Computed values

gas-phase dissociation HfCl3(dmp) → HfCl2(dmp) + Cl, dmp: 3-dimethylaminopropyl
functional: PBE0-D3(BJ)//ωB97X-D3(BJ)
remark: not checked against measurements
bond dissociation energy D_0: 5.30 eV

Ti-doped monoclinic Hf₀.₅Zr₀.₅O₂ (P21/c) with 18.8% of cation sites substituted, stress-free, one quasi-random Hf13Zr13Ti6O64 cell
functional: r2SCAN+rVV10
remark: not checked against measurements
BH: 170 GPa
polycrystalline shear modulus in the Hill approximation: 90 GPa

bare, unpassivated (0001) surface of the α polymorph of Al₂O₃, surface Al atom (bonded to 3 O, and to Br of the adsorbate; 0.5 Å above the adsorbate-free surface's top heavy atom) beside reacted SiBr4 (split into Br3Si (on Al and O) and Br (on Al)), coverage 0.73 per nm²
functional: PBEsol ΔSCF on r2SCAN+rVV10 geometries
remark: its lab check passed, but had no case like this; other products may be lower
aluminum 2p3/2 core-electron binding energy shift (ΔCEBE) from the same level in the substrate: -0.70 eV

H-covered Ge(001)-2×1, neutral Ga atom on Ge's site, 1.28 nm² cell
functional: rev-vdW-DF2//r2SCAN+rVV10
remark: r2SCAN+rVV10 missed its lab check
layer-9-to-layer-6 segregation energy, negative values favour segregation: 0.01 eV
segregation energy from the ninth atomic layer to the top atomic layer, with that site's H gone to the gas as ½ H2 (negative if favourable): 0.34 eV